Computed values

hexagonal La2O3 in P-3m1, #164, As substituting for O (4-fold site), 1/18 substitution | GGA-PBE | substitutional energy 7.54 eV
Au in Im-3m, #229, In substitutional, 1/32 substitution | GGA-PBE (remark: doubtful) | substitutional energy -0.24 eV
(110)-oriented half-Heusler NbRuSb surface in F-43m, #216, film 6.6 angstroms in thickness | revPBE (remark: doubtful: it includes the strain energy of another functional's geometry) | surface energy σ 1.75 J m⁻²
TaNbCo6 in P4/mmm, #123 | GGA-PBE | length of lattice vector a 3.631 Å | unit cell dimension c 7.262 Å
W3MoTe8 in Pm, #6, Sb substituting for Te (site 8 of 8), 1/16 substitution | PBE+D3(BJ) | substitutional energy 0.53 eV
YCuCoP2 in I-4m2, (100) surface, 5.8 Å film | GGA-PBEsol (remark: doubtful: it includes the strain energy of another functional's geometry) | surface energy σ 1.71 J m⁻²
SnSi3Ge4 in P1, #1 | HSE | calculated max. energy gap near EF 0.639 eV | calculated E_LUMO − E_HOMO 0.639 eV
CsNaPdI2Br4 in I-4m2, #119 | r²SCAN (remark: doubtful) | direction-averaged hole mass mh (harmonic mean) 1.057 mₑ
Al4P2AsSb in Pmm2, #25 | GGA-PBE (remark: doubtful) | mean electronic dielectric constant ε∞ 9.646 | static refractive index n(0) averaged over directions 3.106
α-quartz SiO2 in P3221, #154, neutral O vacancy, 27-atom cell, O-rich growth conditions | MACE-MPA-0 (machine-learned potential) | E_form 5.94 eV
CdZn4S4Te in R3m, (11-20) surface, 8.0 Å film | GGA-PBE | surface energy σ 0.23 J m⁻²
(001)-oriented orthorhombic BiF3 surface, film 7.6 angstroms in thickness | GGA-PBEsol | E_vac − E_CBM 3.37 eV
(110)-oriented monoclinic Nb6C5 surface in C2/m, #12, film 9.0 angstroms in thickness | BLYP | work function 2.62 eV
SnSiC2 in I-42d, (110) surface, 6.7 Å film | PET-OMat-S (machine-learned potential) | surface energy σ 2.19 J m⁻²
WHfSe4 in Cm, #8, nanosheet, layer number N = 1 | optB88-vdW | work function 5.78 eV
RbLuOS in R3m | MACE-MPA-0 (machine-learned potential) (remark: without LO-TO splitting) | highest-frequency Γ mode without LO–TO splitting 356 cm^-1